DFT results

With PBEsol, we obtain for the (001) TaNb4 surface (I4/m, no. 87) (6.5 Å thick film) a surface energy of 2.88 J/m².
With r2SCAN, we obtain for neutral antisite Y on the Ir sublattice in Y2IrIn (P4/mmm, no. 123) (32-atom supercell) a density of states within about 0.4 eV of the Fermi energy of 0.575 states/eV per atom.